Computed values

## Si (silicon), zinc–sulfur defect pair (ZnSi–SSi), charge +1, spin 1/2, about Cs symmetry, nucleus: Si with 3 Si at 2.32 to 2.36 Å and 1 Zn at 2.41 Å, with the most spin, mean of 2 alike
r²SCAN on HSE06 geometries results
remark: probably depends on the cell's size; the isotropic part lacks core polarization
isotropic hyperfine constant a(²⁹Si): -47.6 MHz
²⁹Si anisotropic HFCC A_aniso (A∥ = A_iso + 2A_aniso): -16.1 MHz

## 4H-SiC (P63mc), Mg on Si's site next to interstitial O, 4H polytype, charge +1, spin 1/2, on the quasi-cubic site of Si, about C1 symmetry, nucleus: Si with 4 C at 1.86 to 1.88 Å, 1.86 Å from the atom with the most spin, the higher in isotropic coupling's size of 2 such
DD-PBE0 on HSE06 geometries results
remark: the isotropic part lacks core polarization
isotropic hyperfine constant a(²⁹Si): 25.6 MHz
²⁹Si anisotropic HFCC A_aniso (A∥ = A_iso + 2A_aniso): 0.56 MHz

## α-quartz silica (#154), copper–tin defect pair (Cu_i–Sn_Si), charge +2, spin 1/2, about C1 symmetry, nucleus: Si with 4 O at 1.57 to 1.68 Å, 2.75 Å from the atom with the most spin
HSE results
remark: the isotropic part lacks core polarization
isotropic hyperfine constant a(²⁹Si): 3.32 MHz
²⁹Si anisotropic HFCC A_aniso (A∥ = A_iso + 2A_aniso): -0.52 MHz